Calculated properties

* monoclinic RhAgP₂O₈ (C2/m), ε_biax = +3% in the (001) plane, all other strains zero: MS-PBEl total magnetic moment per atom 0.1 μB per atom
* orthorhombic MnCr₆Al₆ (Immm), lattice parameters set to MnCr₆Ga₆ values: WC (remark: doubtful) total magnetic moment per atom 0.3 μB per atom
* rhombohedral CrGaB₂O₆ (R-3), uniaxial [0001] strain of +2.25%: hybrid DFT (HSE06) total magnetic moment per atom 0.3 μB per atom
* C20H16Br4FeS8Se8 (P-1), -2.4% biaxial strain in the (010) plane: r2SCAN+D3(BJ) total magnetic moment per atom 0.1 μB per atom
* rhombohedral SrFeBi₂O₆ (R3), FM configuration: MS-B86bl total magnetic moment per atom 0.4 μB per atom
* triclinic Pt₇Ni₄ (P-1): TM total magnetic moment per atom 0.5 μB per atom
* Hf2FeSi (Pmmn): r2SCAN+rVV10 total magnetic moment per atom 0.3 μB per atom
* tetragonal Sr₂FeAsO₆ (I4/m), ferromagnetic: LDA+U total magnetic moment per atom 0.5 μB per atom
* cubic MnRhCoSi (F-43m), -1% (001) biaxial strain: TM total magnetic moment per atom 1.2 μB per atom
* rhombohedral CoMnF₆ (R-3): hybrid DFT (HSE06) total magnetic moment per atom 0.0 μB per atom
* orthorhombic ordered Mg₀.₅Zn₀.₅VO₃ (Amm2), uud state: DFT-PBEsol total magnetic moment per atom 0.1 μB per atom
* Y2Co6Al3B (P-6m2), -2% uniaxial strain along [0001]: DFT-PBEsol (remark: doubtful) total magnetic moment per atom 0.0 μB per atom
* tetragonal Mn₃AuN (P-4m2), +3% (110) biaxial strain: DFT-PBEsol total magnetic moment per atom 0.0 μB per atom
* cubic HfCo₃ (Pm-3m): DFT (r2SCAN) total magnetic moment per atom 0.7 μB per atom [measured: HfCo3 (C15, Fd-3m): saturation moment per atom 0.09 μB]
* orthorhombic Co₃Pd₄Ni (Pmm2), uniaxial [010] strain of +1%, laterally clamped: hybrid DFT (HSE06) total magnetic moment per atom 1.1 μB per atom
* cubic ReFeRhGe (F-43m): DFT-PBEsol total magnetic moment per atom 0.7 μB per atom
* tetragonal Pb₂RuTaO₆ (P4/mmm), at a pressure of 10 GPa: r2SCAN+SOC total magnetic moment per atom 0.1 μB per atom
* orthorhombic VNi₃Se₄ (Ima2): DFT-PBEsol total magnetic moment per atom 0.1 μB per atom
* orthorhombic TiVCr₂N₄ (Pmmm): PBEsol+SOC (remark: doubtful) total magnetic moment per atom 0.5 μB per atom
* calcite-type FeBO₃, uniaxial [0001] strain of +2%: DFT-PBEsol total magnetic moment per atom 0.0 μB per atom
* hexagonal UIr₆Ge₆ (P6/mmm): DFT (r2SCAN) (remark: not the ground state) total magnetic moment per atom 0.2 μB per atom
* monoclinic Pt₅Ni₇ (P2): DFT (r2SCAN) total magnetic moment per atom 0.6 μB per atom
* cubic MnPtNiSn (F-43m), at a pressure of 4 GPa: DFT-PBEsol total magnetic moment per atom 1.0 μB per atom
* monoclinic VHg (P2₁/m), lattice parameters set to VAu values: mBEEF total magnetic moment per atom 0.1 μB per atom